{"formula": "L12 Co₃V", "case": "Hf on the vanadium site (Hf_{V}), 12.5% Hf", "xc": "r2SCAN+SOC", "density of states N(E) averaged over approximately EF ± 0.4 eV [states/eV per atom]": 0.842}